Formula, Space group, Theory, Result
tetragonal InPt6Hf, "P4/mmm, no. 123", r2SCAN meta-GGA, wavelength of the reflectance dip 530 nm; reflectance R(λ_dip) 56 %
ZrTiSb, I4/mmm, r2SCAN meta-GGA, largest magnetic moment from the spin density integrated over an atomic sphere 0.55 μB